- Zr2TaCu2C3 in I4/mmm, No. 139: DFT (r2SCAN) bulk modulus 206 GPa
- Re3OsN in Pmma, No. 51: DFT (r2SCAN) bulk modulus 414 GPa